Calculated properties

| compound | symmetry | system | method | remark | result |
|---|---|---|---|---|---|
| bixbyite Y$_{2}$O$_{3}$ | - | N–F defect pair ($\mathrm{N_{O}}$–$\mathrm{F_{O}}$), charge -1, spin 1/2, about C1 symmetry, nucleus: O with 4 Y at 2.21 to 2.29 Å, 2.25 Å from the atom with the most spin | DFT-HSE06 | this charge is never the stable one | principal ¹⁷O hyperfine value (smallest in size) -10.6 MHz; principal ¹⁷O hyperfine value (middle in size) -11.0 MHz; principal ¹⁷O hyperfine value (largest in size) -21.7 MHz; core-polarization part of the isotropic ¹⁷O hyperfine coupling 2.30 MHz |
| amorphous In-Ga-Zn-O (In:Ga:Zn = 4:1:1) | - | O atom (bonded to 4 In; 3.37 Å from the defect) at an O vacancy with one H 2.9 Å away (charge -1; as H on metal; the missing O was bonded to 3 In and 1 Zn; the metals nearest to the vacant site are In at 1.9 Å, In at 2.1 Å, Zn at 2.2 Å, In at 2.2 Å and In at 3.6 Å) | HSE06 on r2SCAN geometries | such values missed their lab check; a learned potential made the glass; it may ionize in a larger cell; metals trap two of the electrons, and in HSE06 such forms are almost never as stable as charge +1 | quadrupole coupling C_Q of ¹⁷O -3.26 MHz |
| α-cristobalite SiO$_{2}$(101) surface with 4.9 single silanol groups per nm² | - | band of the O-H stretch of weakly hydrogen-bonded OH bonded to Si (the lower in wavenumber of 2 such; 2 modes per cell) at the reacting site before the step O-H* + SiMe3(NC4H8) → O-SiMe2(NC4H8)* + CH4, supercell cross-section 1.6 nm² | rev-vdW-DF2 | such values missed their lab check in r2SCAN+rVV10 | harmonic wavenumber (intensity-weighted mean) 3539 cm-1 |
| freestanding (101)-oriented ZrO$_{2}$ thin film 8 cation layers thick, cut from the ferroelectric orthorhombic Pca2_1 phase | - | polar axis along c, 1 × (O → 2 F) per face per 37 Å² cell, face polarity as cut | PBEsol on r2SCAN+rVV10 geometries | not checked against measurements; the film left that phase as it relaxed, and what it became depends on the search; the bare film is only metastable | energy change from the bare film (per O replaced by 2 F, taking up HF and giving off H2O, negative if favorable) -3.425 eV |
| diffusion of the interstitial H in bulk NiAl | - | - | RPBE | the same calculation in r2SCAN missed its lab check | migration barrier 0.50 eV |
| the gas-phase protolysis MoHCp(CO)3 + HI → MoHI(CO)3 + CpH | - | - | ωB97M-V//ωB97X-D3(BJ) | - | Eckart tunneling factor at the highest transition state (100 °C) 1; Eckart tunneling factor at the highest transition state (200 °C) 1; Eckart tunneling factor at the highest transition state (300 °C) 1; Eckart tunneling factor at the highest transition state (400 °C) 1 |
| single rhodium adatom at the B-type step edge, with its triangular microfacet, on gold (111) | - | - | transition-state theory on PBEsol with r2SCAN+rVV10's prefactor | the same calculation in r2SCAN+rVV10 missed its lab check on barriers; the adatom is metastable, as it's lower once it enters or rearranges the surface; functionals disagree on its spin | rate per path of descending the step by a hop (25 °C) 0.057 s⁻¹; rate per path of descending the step by a hop (100 °C) 32 s⁻¹; rate per path of descending the step by a hop (250 °C) 43000 s⁻¹; rate per path of descending the step by a hop (400 °C) 2.3e+06 s⁻¹ |
| ordered Hf$_{0.5}$Zr$_{0.5}$O$_{2}$ | Pc | vacancy–Y defect pair ($\mathrm{v_{O}}$–$\mathrm{Y_{Zr}}$), polar orthorhombic phase, alternating Hf/Zr (001) layers, charge state +2, S = 1/2, O site coordinated by 1 Hf and 2 Zr (average distance 2.11 Å), approximately C1 symmetry | DFT-HSE06 | - | net spin on all the Hf atoms -0.03 electrons; net spin on all the O atoms 1.04 electrons; net spin on all the Y atoms 0.00 electrons; net spin on all the Zr atoms -0.01 electrons |
| the aqueous equilibrium [Y(C2H6O7P2)(H2O)7]⁺ ⇌ [Y(C2H5O7P2)(H2O)6] + H2O + H⁺ | - | ligand, in any protonation state: 1-hydroxyethane-1,1-diphosphonate | ωB97M-V/C-PCM//B3LYP-D4 with no outer waters and a literature proton hydration energy | the same calculation in ωB97M-V/SMD missed its lab check | pKa at 25 °C 5.1 |
| diamond cubic Si | - | Rh interstitial, charge +1, spin 1, about Td symmetry, nucleus: Si with 4 Si at 2.33 to 2.40 Å and 1 Rh at 2.48 Å, 2.48 Å from the atom with the most spin, mean of 4 alike | PBEsol on HSE06 geometries | not a gapped ground state in this method | net spin on the atom (in its Voronoi cell) 0.071 electrons |
| I* on Rh(111) with 3.0 pre-adsorbed PF$_{3}$* per nm² | - | cell cross-section 1.01 nm^2 | optB88-vdW//rev-vdW-DF2 | the same calculation in rev-vdW-DF2 missed its lab check on clean surfaces | adsorption energy (negative if bound) -3.31 eV; change in adsorption energy from the clean surface (positive if weaker) 0.00 eV |
| β-Si3N4(10-10) with 4.5 NH2 and 4.5 NH per nm² | - | surface N atom (bonded to 2 H and Si, and to Ga of the adsorbate; donating 2 H bonds to N; 0.1 Å above the adsorbate-free surface's top heavy atom) beside intact adsorbed GaMe3, coverage 0.76 per nm² | HSE06 ΔSCF on r2SCAN+rVV10 geometries | its lab check passed, but had no case like this | core-level N 1s binding energy (from the vacuum level of the adsorbate-free surface, calibrated to one measured line) 402.62 eV; core-level N 1s binding-energy shift (relative to the substrate's own line) 1.22 eV |
| amorphous In-Ga-Zn-O (In:Ga:Zn = 3:1:2) | - | Zn atom (bonded to 3 O; to 4 O without the defect; 1.80 Å from the defect) at an O vacancy (charge 0; the missing O was bonded to 1 In and 2 Zn; nearest metals Zn at 1.7 Å, Zn at 1.8 Å, In at 1.8 Å, In at 3.2 Å and Ga at 3.5 Å) | DFT-r2SCAN | not checked against measurements; a learned potential made the glass; with the core hole its sign may differ | initial-state Zn 1s binding-energy shift (relative to its element's mean in the defect-free film) 1.06 eV; initial-state Zn 1s binding-energy shift (relative to the same atom without the defect) 1.04 eV |
| H-decorated V_N near the interface between Al$_{2}$SiO$_{5}$ and GaN(0001) | - | Ga-face GaN(0001)/Al$_{2}$SiO$_{5}$, interface no. 1, 1.5 Å on the GaN side | DFT-HSE06 | one site in one model; the defect moves or rebonds away from this site; the passivant doesn't stay bonded at the defect; not checked against measurements | binding energy (positive if bound) relative to a free H atom (charge +1 before and after) 1.21 eV |
| MoSi2 | I4/mmm | free-standing 1.17 nm thick (001) film, 9 atomic layers, both faces Si-terminated and cut 1.29 Å above the next Mo layer, with 9.7 N atoms/nm² adsorbed in an ordered layer on the top face, 300 K, current along [010] | DFT-r2SCAN | not checked against measurements | ballistic conductance per width (Fermi level shifted by -0.2 eV) 3.48 G₀/nm; ballistic conductance per width (Fermi level shifted by -0.1 eV) 4.08 G₀/nm; ballistic conductance per width (Fermi level shifted by +0.1 eV) 5.88 G₀/nm; ballistic conductance per width (Fermi level shifted by +0.2 eV) 6.62 G₀/nm |
| transition state of the gas-phase ligand exchange MoO2(acac)2 + AlCl3 → MoO2(acac)Cl + Al(acac)Cl2 | - | singlet path; acac: acetylacetonate | ωB97X-D3(BJ) | - | Mo-O distance (breaking bond) 2.66 Å; Mo-O Mayer bond order (breaking bond) 0.11; Al-Cl distance (breaking bond) 3.05 Å; Al-Cl Mayer bond order (breaking bond) 0.11; Mo-Cl distance (forming bond) 2.34 Å; Mo-Cl Mayer bond order (forming bond) 0.93 |
| ZrS$_{2}$ | P$\bar{3}$m1 | 1T, (0001)[2$\bar{1}$$\bar{1}$0] shear, other stresses relaxed | r2SCAN+rVV10 | not checked against measurements; the indices depend on the axes' setting, which may be turned 180° about c from the usual one | engineering shear strain at the peak stress 8.7 % |
| yttrium-doped InP (F-43m) with a dopant concentration of 6.1×10²⁰ atoms/cm³ (3.12% of the indium replaced) | - | ordered doping with neutral centers, lattice parameters constrained to undoped r2SCAN+rVV10 values, excluding spin-orbit coupling | LAK on r2SCAN geometries | not checked against measurements | mean energy of the Y d level in the conduction band (above the valence band edge) 2.77 eV; bottom of the Y d level in the conduction band (above the valence band edge) 2.60 eV; top of the Y d level in the conduction band (above the valence band edge) 3.00 eV; filling of the Y d level in the conduction band 0.0 %; share on Y of the Y d level in the conduction band 36 % |
| gas-phase oxidative addition Mo(EtCp)2 + SiH4 → MoH(EtCp)2(SiH3) | - | - | transition-state theory with Eckart tunneling on ωB97M-V//ωB97X-D3(BJ) | this method missed its lab check on rates; spin-contaminated; needs a change of spin, so may be far slower; another path, which needs no crossing of spins, may set the rate; may be far slower at low pressure | log10 of the reaction probability per collision (100 °C, singlet path, high-pressure limit) -10.3; log10 of the reaction probability per collision (200 °C, singlet path, high-pressure limit) -9.0; log10 of the reaction probability per collision (300 °C, singlet path, high-pressure limit) -8.2; log10 of the reaction probability per collision (400 °C, singlet path, high-pressure limit) -7.5 |
| Ga$_{2}$O$_{3}$ with an amorphous structure | - | O atom (bonded to 3 Ga at 1.83 to 1.91 Å), pristine structure from quench run 7 | HSE06 on r2SCAN geometries | such values missed their lab check; a learned potential made the glass | quadrupole coupling C_Q of ¹⁷O 5.21 MHz |
| tetragonal SrTiO$_{3}$ | I4/mcm | substitutional vanadium impurity at the Ti site, charge -1, spin 1, about C1 symmetry, nucleus: O with 1 Ti at 1.85 Å, 1 V at 2.02 Å and 3 Sr at 2.64 to 2.76 Å, 2.02 Å from the atom with the most spin | DFT-HSE06 | some of the distortion may be the host's own | principal ¹⁷O hyperfine value (smallest in size) 3.33 MHz; principal ¹⁷O hyperfine value (middle in size) 3.52 MHz; principal ¹⁷O hyperfine value (largest in size) 5.00 MHz; core-polarization part of the isotropic ¹⁷O hyperfine coupling 0.17 MHz |
| the reaction Ti(CH2)(CH3)Cp2* → Ti(CH3)Cp2* + CH2* on Si-terminated C49-TiSi2(021) (axes a < c < b) | - | - | r2SCAN+rVV10//rev-vdW-DF2 | the same calculation in rev-vdW-DF2 missed its lab check | activation barrier from the adsorbed reactant 0.84 eV |
| addition of C$_{3}$H$_{4}$N$_{2}$ to [Sn(C$_{3}$H$_{4}$N$_{2}$)(H$_{2}$O)$_{3}$]²⁺ to form [Sn(C$_{3}$H$_{4}$N$_{2}$)$_{2}$(H$_{2}$O)$_{3}$]²⁺ in aqueous solution | - | ligand, in any protonation state: pyrazole | r2SCAN-D4/SMD//B3LYP-D4 with 12 explicit outer waters | the same calculation in ωB97M-V/SMD missed its lab check; the method's mean absolute error on like measurements is 2.9 log units; a structure keeps a stray imaginary mode | log10 of the binding constant at 25 °C -2.0 |
| initially bare Ru(10-10), after adsorbing 2.2 I per nm² | - | 0.92 nm² cell | r2SCAN+rVV10 | from a provisional projection; r2SCAN+rVV10's magnetism here may be an artefact | mean ICOHP of the intact back bonds to Ru before the modification (surface Ru bonded to 1 I of the added atoms) -1.64 eV; mean ICOHP of the intact back bonds to Ru after the modification (surface Ru bonded to 1 I of the added atoms) -1.57 eV |